{"formula": "diffusion of the interstitial H along the (113) twin boundary in C54 TiSi2", "case": "with a the shortest axis and c the longest", "xc": "r2SCAN", "remark": "not checked against measurements", "segregation energy from the same defect in bulk TiSi2 (negative if bound) [eV]": -0.60}
{"formula": "surface reaction Al(CH3)3(ads) → Al(CH3)2(ads) + CH3(ads) on Al/Rh-terminated RhAl(110) with preadsorbed Rh at a coverage of 15.8 nm⁻²", "case": "slab area 1.01 × 10⁻¹⁴ cm² per cell", "xc": "harmonic transition-state theory on optB88-vdW//rev-vdW-DF2", "remark": "the same calculation in rev-vdW-DF2 missed its lab check on clean surfaces' barriers; an adsorbed state may be short-lived; only an estimate, as no saddle converged; further bonds break past the saddle", "log10 of the backward rate constant in s⁻¹ (300 °C, per site at unit coverages)": 12.1}
{"formula": "rutile SnO2", "sg": "P42/mnm", "case": "Sc-for-Sn substitution", "xc": "DD-RSH-CAM", "remark": "less sure for a partly filled d or f shell; the carriers may be the host's own; a charge may not be stable; the host's gap may be too wide; this method missed its lab check", "transition level above valence band (+1/0) [eV]": 1.53, "transition level below conduction band (+1/0) [eV]": 2.61}
{"formula": "4H-SiC", "sg": "P63mc", "case": "P–Cl defect pair (P_Si–Cl_C), 4H polytype, charge -1, spin 1/2, on the hexagonal site of C and the quasi-cubic site of Si, about C1 symmetry, nucleus: C with 4 Si at 1.84 to 1.89 Å, 1.84 Å from the atom with the most spin", "xc": "r2SCAN on HSE06 geometries", "net spin on the atom (in its Voronoi cell) [electrons]": 0.033}
{"formula": "bare β-Si3N4(10-10)", "case": "recoil ejection of N from the surface, T = 0 K, cell area A = 1.32 nm², outward recoil ⊥ surface, N bound to 3 substrate Si atoms, height −0.02 Å relative to the topmost atom", "xc": "HSE06 on r2SCAN geometries", "remark": "not checked against measurements", "frozen-atom removal energy (to take neutral N far away with every atom frozen) [eV]": 9.91}
{"formula": "monocation [Co(NO3)(OH)(H2O)4]⁺ in water solution", "case": "octahedral, singlet, ligand bound by 1 O; ligand, in any protonation state: nitrate", "xc": "ωB97M-V/SMD//B3LYP-D4 with no outer waters", "remark": "a closed shell was kept, though an open one is lower", "intrinsic atomic orbital charge on Co [e]": 1.48, "intrinsic atomic orbital charge on the NO3 ligand [e]": -0.69, "mean intrinsic atomic orbital charge per water ligand [e]": 0.19, "intrinsic atomic orbital charge on the hydroxide ligand [e]": -0.54, "intrinsic atomic orbital charge on the most positive H [e]": 0.450}
{"formula": "the gas-phase insertion WF6 + SiHCl → W(SiHClF)F5", "xc": "PBE0-D3(BJ)//ωB97X-D3(BJ)", "remark": "the same calculation in ωB97M-V missed its lab check on transition metals' reaction enthalpies", "reaction enthalpy at 298 K [kJ/mol]": -171.1}
{"formula": "α-cristobalite SiO2(101) slab bearing 4.9 single silanols (≡Si-OH) per square nanometer of surface", "case": "band of the O-H stretch of OH bonded to La (one mode per cell) at the reacting site before the step La-O-H* + HfCl4 → La-O-HfCl3* + HCl (earlier: LaCp3 binds at O-H and loses Cp as CpH, then H2O replaces the grafted group's Cp with OH, releasing CpH (twice)), computational cell 1.6 nm² in area", "xc": "r2SCAN+rVV10", "remark": "other bonds also changed, which the equation doesn't show", "mean length of the stretching bonds [Å]": 0.957, "Cartesian force constant between the bond's two atoms (along the bond) [eV/Å²]": 51.5}
{"formula": "Mg-doped 3C-SiC (F-43m, 7.6×10²⁰ cm⁻³, 1.56% of Si sites substituted)", "case": "periodically repeated neutral dopants, lattice constants fixed at the undoped r2SCAN values, no SOC", "xc": "r2SCAN", "remark": "not checked against measurements; the valence band edge is ill-defined", "computed mean energy of the lowest minority-spin impurity band in the gap (above the valence band edge) [eV]": 0.15, "computed bottom of the lowest minority-spin impurity band in the gap (above the valence band edge) [eV]": -0.05, "computed top of the lowest minority-spin impurity band in the gap (above the valence band edge) [eV]": 0.60, "filling of the lowest minority-spin impurity band in the gap [%]": 93, "share on Mg of the lowest minority-spin impurity band in the gap [%]": 6, "share on Mg's neighbors of the lowest minority-spin impurity band in the gap [%]": 48}
{"formula": "amorphous In-Ga-Zn oxide (In:Ga:Zn = 2:3:1)", "case": "O atom (bonded to 1 In and 1 Ga; 2.59 Å from the defect) at an O vacancy with one H 2.5 Å away (charge -1; as H on metal; the missing O was bonded to 2 Ga and 1 Zn; the metals nearest to the vacant site are Ga at 1.4 Å, Zn at 1.6 Å, Ga at 2.9 Å, Ga at 3.4 Å and Zn at 3.4 Å)", "xc": "r2SCAN", "remark": "not checked against measurements; a learned potential made the glass; metals trap two of the electrons, and in HSE06 such forms are almost never as stable as charge +1; without the cell's charged background, about 0.2 eV higher per unit of positive charge; with the core hole its sign may differ", "initial-state O 1s binding-energy shift (relative to its element's mean in the defect-free film) [eV]": -0.99, "initial-state O 1s binding-energy shift (relative to the same atom without the defect) [eV]": 0.02}
{"formula": "ferroelectric orthorhombic HfO2", "case": "Ta–N defect pair (Ta_Hf–N_O), energetically preferred configuration in each charge state", "xc": "r2SCAN", "remark": "the supercell may bias an open shell's anisotropy; not checked against measurements", "slope of the formation energy with tensile biaxial strain in the (001) plane (charge +1, Fermi level at the valence band top) [meV/%]": 38, "slope of the formation energy with tensile strain under uniaxial stress along [100] (charge +1, Fermi level at the valence band top) [meV/%]": -7}
{"formula": "wurtzite GaN", "sg": "P63mc", "case": "Sn on Ga's site next to a vacancy of N, in its lowest form at each charge", "xc": "HSE06", "remark": "it may have changed its form; not checked against measurements", "change in formation energy at -2% biaxial strain in the (001) plane (charge +1, Fermi level at the valence band top) [meV]": 89}